an O vacancy with added NH near the interface of SiO2 on the polar faces of 4H-SiC (model 3) (d = 0.8 Å into a-SiO₂ from interface 1, 4H-SiC(0001) Si face / a-SiO₂) was studied in HISS (remark: one site in one model; not checked against measurements), where its passivation reaction energy (negative if exothermic) exchanging atoms with N2 molecules and H2 molecules (Fermi level at mid-gap of 4H-SiC) equals -2.01 eV and its passivation reaction energy (negative if exothermic) from NH3, releasing H2 (Fermi level at mid-gap of 4H-SiC) equals -0.79 eV.